Simulation summary

Al4As2O9 (space group No. 55); r2SCAN shifted to the HSE06 gap; n∞: 1.81; clamped-ion dielectric permittivity ε(∞): 3.29; n(589 nm): 1.84; Δn(λ → ∞): 0.024; birefringence at 589 nm: 0.028; Abbe's number: 43
Y6Si2SbTe3 (space group No. 12); r2SCAN+rVV10; volume per atom: 28 Å^3/atom